First-principles data

| crystal | space group | system | method | remark | result |
|---|---|---|---|---|---|
| tetragonal Cs2NaFeBr6 | I4/mmm | Ra_Cs, 1 of 6 replaced | r2SCAN+rVV10 | not the ground state | net spin moment of the cell 14 μB; largest spin moment on one atom 3.977 μB |
| tetragonal BaPtGaSn2 | I4mm | - | r2SCAN | - | formation energy -0.7 eV per atom |
| Ni5Al | - | (010)-cut slab, ~11 Å thick ({110} of the parent cubic lattice) | HSE06 | - | computed band gap 0.0 eV |
| orthorhombic FeSn2 (iron distannide) | Fmmm | Be_Sn (site 1 of 2), 1 of 24 replaced | SevenNet-0 (machine-learned potential) | - | substitution energy 0.0 eV |
| cubic ordered Sr0.25Ca0.75O | Pm-3m | Rb_Sr, 1 of 8 replaced | r2SCAN+D3(BJ) | - | computed widest gap near the Fermi level 3.496 eV; computed gap between filled and empty levels 0.000 eV |
| AgTeO3 | P21/m | Bi substituting for Te (6-fold site), 1 in 8 | r2SCAN+D3(BJ)-ATM | - | net spin moment of the cell 1 μB; largest spin moment on one atom 0.341 μB |
| monoclinic Hf2ZrSn2S10 | Cm | neutral Va_S (site 3 of 10), 30-site supercell, all Δμ = 0 relative to the elemental phases | SevenNet-0+D3(BJ) (machine-learned potential) | - | formation energy 2.2 eV |
| cubic Sb4SiS8 | F-43m | - | PBEsol | - | computed band gap 0.9 eV |
| trigonal MoCrC | P3m1 | (11-20)-oriented surface, film thickness 5.9 Å | PBEsol | - | mean distance to the nearest neighbour 1.948 Å; distance between the film's outermost nuclei 4.523 Å; shortest distance between two atoms 1.873 Å |
| hexagonal CaPtAs | P-6m2 | (11-20)-oriented surface, film thickness 8.4 Å | LDA | - | density of states within about 0.2 eV of the Fermi level 0.672 states/eV per atom |
| CaYPd6 | P-6m2 | neutral Y interstitial, 24-atom cell, from the pure elements | HSE06 | doubtful: it includes the strain energy of another functional's geometry | formation energy 2.0 eV |
| monoclinic ZrTiB | Cm | - | optB88-vdW | - | density of states within about 0.4 eV of the Fermi level 0.870 states/eV per atom |
| trigonal HfTiGaC | P-3m1 | B_C (next to 6 Ti), 1 of 8 replaced | PBEsol | - | density of states within about 0.4 eV of the Fermi level 0.397 states/eV per atom |
| PdSnS | P213 | (001) surface, 12.2 Å film | GW (G0W0 from r2SCAN) | - | computed band gap 0.8 eV |
| cubic La2RuPd | Fm-3m | (110)-oriented surface, film thickness 10.1 Å | HSE06 | doubtful: it includes the strain energy of another functional's geometry | surface energy 0.8 J/m² |
| monoclinic Sb2S3 (antimony trisulfide) | P21/m | nanosheet, 2-layer-thick film | rVV10 | - | mean electron effective mass 0.30 electron masses |
| tetragonal LaPtAuSi2 | P4/nmm | (100)-oriented surface, film thickness 12.9 Å | r2SCAN+SOC | doubtful: it includes the strain energy of another functional's geometry | surface energy 1.4 J/m² |
| tetragonal IrRh | P4/mmm | neutral Va_Rh, 32-atom supercell | r2SCAN | - | mean outward shift of the defect site's first shell of neighbours -0.030 Å; largest shift of a host atom 0.034 Å |
| orthorhombic ordered Sc0.875Al0.125N | Pmmm | O_N (site 1 of 4), 1 of 16 replaced | r2SCAN+D3(BJ)-ATM | - | substitution energy -2.9 eV |
| trigonal ordered Hf0.5Ti0.5S0.5Se1.5 | P3m1 | As_Se (site 6 of 6), 1 of 18 replaced | rVV10 | - | density of states within about 0.4 eV of the Fermi level 0.402 states/eV per atom |
| orthorhombic Ag2H2F5 | Immm | - | SevenNet-0 (machine-learned potential) | - | formation energy -1.3 eV per atom |
| Si2SeS | P1 | - | rev-vdW-DF2 | - | formation energy -0.4 eV per atom |
| hexagonal MoNiAs | P-62m | - | PBEsol+DMFT | - | largest lasting moment of a d shell in the paramagnet 0.200 μB; largest instantaneous moment of a d shell 1.794 μB; mass enhancement of the quasiparticles 1.226 |
| C49 titanium disilicide | Cmcm | neutral Va_Ti, 30-atom simulation cell, Ti-rich chemical potentials | PBEsol | - | formation energy 3.0 eV |
| tetragonal Ta3WMo4 | P4/mmm | neutral Va_Ta (site 1 of 2), 32-atom supercell | PBEsol | - | density of states within about 0.4 eV of the Fermi level 0.670 states/eV per atom |
| hexagonal TiCu3Al2 | P63/mmc | (10-10)-oriented surface, film thickness 3.5 Å | r2SCAN | - | work function 4.3 eV |
| orthorhombic BaPbTi2O6 | Amm2 | neutral Pb_Ti, 30-atom supercell | ωB97X | - | computed widest gap near the Fermi level 8.221 eV; computed gap between filled and empty levels 8.221 eV |
| orthorhombic CuBi | Pmma | nanosheet, 1 monolayer | BEEF-vdW | - | density of states within about 0.2 eV of the Fermi level 0.280 states/eV per atom |
| hexagonal IrZnGa | P-62m | (10-10)-oriented surface, film thickness 8.2 Å | HSE06 | - | work function 4.6 eV |
| HfTi3Si4 | Pmc21 | neutral Si vacancy (next to 2 Hf, 2 Si and 5 Ti), 32-atom cell, from the pure elements | PET-MAD-S 1.6 (machine-learned potential) | - | formation energy 2.3 eV |
| tetragonal BaCdSbF | P4/nmm | Si_Sb, 25% Si doping | WC | - | computed widest gap near the Fermi level 0.242 eV; computed gap between filled and empty levels 0.000 eV |
| tetragonal Al2SnTe | I-42d | - | r2SCAN | - | volume 30 Å³ per atom |